First-principles data

## Y4Ga6Al7 in Im-3m
r2SCAN results
resistivity rise at 300 K: 0.37 % per K
resistivity at 77 K: 4.0 μΩ cm
resistivity of 8nm wire along best of three axes at 300 K: 47 μΩ cm
current weighted mean free path at 300 K: 8.1 nm
Drude lifetime at 300 K: 10 fs
electronic thermal conductivity by Wiedemann Franz at 300 K: 28 W/(m K)

## SrMgNiH4 in P2_13, holes
r²SCAN+SOC results
Seebeck coefficient at 600 K (doping 1e+18 per cm³): 808 μV/K
Seebeck coefficient at 600 K (doping 1e+19 per cm³): 610 μV/K
Seebeck coefficient at 600 K (doping 1e+20 per cm³): 412 μV/K
Seebeck coefficient at 600 K (doping 1e+21 per cm³): 213 μV/K

## ZnVSF5 in P-1
r²SCAN+U results
remark: without LO-TO splitting
highest zone-center phonon frequency: 631 cm⁻¹

## rhombohedral AgBiSe2 in R-3m, holes
HSE06+SOC results
highest power factor over relaxation time (300 K): 47 ×10¹⁰ W/(m K² s)
highest power factor over relaxation time (600 K): 120 ×10¹⁰ W/(m K² s)
highest power factor over relaxation time (900 K): 190 ×10¹⁰ W/(m K² s)

## Ca(HF2)2 in Fddd
r2SCAN results
nearest neighbours (H–F): 1.14 Å
nearest neighbours (Ca–F): 2.34 Å

## Au2HfTe3 in C2/m, holes
r²SCAN+SOC results
remark: The undoped crystal's own electrons and holes change the coefficient by 10 μV/K or more up to 10¹⁹ per cm³ at 600 K and up to 10²⁰ at 900 K, and the second set's often at heavier doping and lower temperature too. Those values, of which some even have their sign reversed, hang on the gap, and on giving electrons and holes the same relaxation time. r2SCAN usually makes a gap too narrow. HSE06 gives these bands a gap of 0.71 eV
Seebeck coefficient at 900 K (doping 1e+18 per cm³): -55 μV/K
Seebeck coefficient at 900 K (doping 1e+19 per cm³): 21 μV/K
Seebeck coefficient at 900 K (doping 1e+20 per cm³): 247 μV/K
Seebeck coefficient at 900 K (doping 1e+21 per cm³): 114 μV/K

## Ga8SbAs7 in F-43m, Sb 3d core level, reference: antimony, in space group 166
r2SCAN results
binding energy from the valence band top: 527.39 eV
binding energy shift: -0.81 eV
initial state part of the shift: -1.31 eV
screening part of the shift: 0.50 eV

## WTe2 in R3m
r²SCAN+rVV10 results
remark: without LO-TO splitting
highest zone-center phonon frequency: 244 cm⁻¹

## CeYAsO2 in I4mm, Y 3d core level, reference: yttrium, in space group 194
r2SCAN results
binding energy from the valence band top: 156.72 eV
binding energy shift: 0.92 eV
initial state part of the shift: -0.29 eV
screening part of the shift: 1.22 eV

## SrCa8As6 in R-3
HSE06 results
electronic permittivity: 6.61
refractive index: 2.57
birefringence: 0.094
reflectance below the gap: 0.194
electronic polarisability: 67.2 Å³ per formula unit

## Cd2ZnSe3 in Imm2, electrons
r²SCAN+SOC results
Seebeck coefficient at 300 K (doping 1e+18 per cm³): -213 μV/K
Seebeck coefficient at 300 K (doping 1e+19 per cm³): -71 μV/K

## MgNi2IrO6 in R3, absolute temperature 600 K
r²SCAN+U results
lattice thermal conductivity: 5.0 W/(m K)
isotopically pure lattice thermal conductivity: 5.0 W/(m K)
lattice thermal conductivity in 100 nm grains: 3.6 W/(m K)
lattice thermal diffusivity: 1.3 mm²/s
isochoric heat capacity: 3.76 MJ/(m³ K)
heat capacity weighted anharmonic linewidth percent of frequency: 3.1